Simulation summary

formula	system	functional	remark	result
amorphous In-Ga-Zn-O (In:Ga:Zn = 4:1:1)	In atom (bonded to 6 O; 3.00 Å from the defect) at an O vacancy holding two H (charge 0; as two H on metals; the missing O was bonded to 3 In; nearest metals In at 2.1 Å, In at 2.2 Å, In at 2.2 Å, In at 3.0 Å and In at 3.4 Å)	LAK on r2SCAN geometries	such values missed their lab check, which had only other elements; a learned potential made the glass; the sign means little, as η is near 1	nuclear quadrupole interaction constant C_Q(¹¹⁵In) 202 MHz
otherwise clean Ge(001)-2×1	reaction SiCl2* → SiCl* + Cl* (decomposition of an adsorbed fragment; the group's Cl moves to a surface Ge atom that is two bonds from its site) bridging the two atoms of one dimer (Ge and Ge), 2.56 nm² cell	rev-vdW-DF2//r2SCAN+rVV10	r2SCAN+rVV10 missed its lab check on barriers	energy barrier 0.66 eV; Ea,rev 0.49 eV